DFT results

With r2SCAN+U, we obtain for a random mixed crystal of SrMo$_{0.25}$Ru$_{0.75}$O$_3$ in Pm$\bar{3}$m a mixing energy of -22.6 meV/atom, an interaction parameter of -0.603 eV per shared site, a net spin moment of 0.30 μB/atom, a density of 6.37 g/cm³ and a volume above Vegard's law of -1.1 %.